compound, system, method, remark, "ΣI_IR of their stretches (after the step, E ∥ surface normal) [km/mol]"
"Si(100)-(2×1), with one NH2 and one H on each dimer, and every NH2 on the same side of the row", "those unreacted Si-H bonds that were held in place (1 per cell) around the step N-H* + HfCl4 → N-HfCl3* + HCl, 1.2 nm² cell", finite-field PBEsol, not checked against measurements; the product may have lower forms; each bond is taken as a local mode, 7